Within r²SCAN+D3(BJ), a (110)-oriented Zr₅TaZn₄ surface (space group P4/mmm, no. 123) (9.4 Å film) is found to have a density of states within about 0.2 eV of the Fermi level of 0.947 states/eV per atom.